Simulation summary

Within r2SCAN on r2SCAN+rVV10 geometries, the reaction Ge-Ge + H2O → Ge-OH + H-Ge of one molecule with one Ge-Ge bond in GeSe with an amorphous structure (at one 2.59 Å bond picked for a low transition state and for a low product, with the attacked Ge bonded to 2 Se and 1 Ge, and the leaving Ge to 3 Se and 1 Ge at angles of 107°, 116° and 122° to the bond) (remark: not checked against measurements; a learned potential made the glass) is found to have an energy of the molecule beside the bond before it reacts (relative to the free gas and the empty glass) of 0.13 eV.